{"compound": "initially clean Al(110) surface with O at a coverage of 4.4 × 10¹⁴ cm⁻²", "system": "recoil ejection of O from the surface, outward normal impulse on an outermost oxygen atom bound to the surface via 2 aluminum neighbors, 0.90 nm² simulation cell at 0 K", "method": "r2SCAN", "mean oxygen-aluminum bond length to the surface before the kick [angstrom]": 1.71, "net atomic charge from Bader analysis of the O atom about to be kicked [e]": -1.64, "average net atomic charge (Bader) per Al atom bonded to it before the recoil is applied [e]": 1.75}